Computed values

When tetragonal TiLuSi(100) surface in P4/nmm (TiLuSi-terminated, with TiLuSi beneath) is calculated with r2SCAN meta-GGA, the surface energy per unit area is 1.79 J/m2. When hexagonal Ag5Sr(10-10) surface in P6/mmm (SrAg-terminated, with Ag beneath) is calculated with r2SCAN meta-GGA, the electron work function is 3.01 eV. When the (001) surface of Ca2AlMoO6 in P21/c (ending in half a plane of Ca2O2 over 2 O) is calculated with r2SCAN+U, the shift of the outer Ca atoms toward the vacuum, relative to the slab midplane is -0.34 Å and the shift of the outer O atoms toward the vacuum, relative to the slab midplane is -0.07 Å. We ran r2SCAN meta-GGA on rhombohedral IrRh3La2(01-12) surface in R-3m (terminated by half a layer of Rh, with La beneath) and found that its shift of the outer Rh atoms toward the vacuum, relative to the slab midplane is -0.22 Å. When tetragonal AlMnCu2Se4(110) surface in I-4 (CuAlSe2-terminated, with CuMnSe2 beneath) is calculated with r2SCAN meta-GGA, the electron work function is 5.55 eV. We ran r2SCAN+rVV10 with HSE06 band edges on F on O's site in Zn(NH3)CO3 in Pna21 (site 4a at 0.22 0.97 0.17) and found that its trap level E_t − E_v (-/+) is 3.15 eV and its trap depth E_c − E_t (-/+) is 2.65 eV. We ran r2SCAN+rVV10 with HSE06 band edges on P vacancy in P2S7 in P21/c (site 4e at 0.34 0.71 0.82, in the growth that favours it most) (remark: From another starting structure this defect rearranged the whole cell, so a lower form exists, its energies are upper limits, and its levels may be wrong) and found that its defect formation energy with E_F halfway between the VBM and CBM is 1.28 eV. When Na migration by the interstitial mechanism in InGaZnO4 in P2/m (ordered crystalline, charge +1) is calculated with r2SCAN meta-GGA, the barrier to migration in the [0 1 0] direction is 0.79 eV and the upper-bound migration barrier for 2D percolation within the (0 0 1) plane is 1.23 eV.